Calculated properties

LaCoNiP2, (100) surface slab, ca. 8 Å thick, outermost lanthanum exchanged for scandium by DFT-PBEsol => work function 4.6 eV
SrCuGe(11-20) surface (P-6m2), 10.4 Å slab by DFT (r2SCAN) => work function 3.4 eV
RuPt2Ni2Al5(1 1 0) surface (P4mm), 6.4 Å slab by r2SCAN+rVV10 => work function 4.9 eV
RuCo2Ni2(1 0 0) surface (C2/m), 10.8 Å slab by DFT (r2SCAN) => work function 4.7 eV